Li$_2$MgSe$_4$Si (space group No. 82)
functional: r²SCAN
theoretical density: 3.34 g/cm^3
energy relative to the most stable decomposition products: 1 meV atom⁻¹
energy of cohesion: 3.59 eV/atom

Pd4Hg3Cd (space group I4/mmm), (001) surface
functional: r²SCAN
work function Φ: 4.20 eV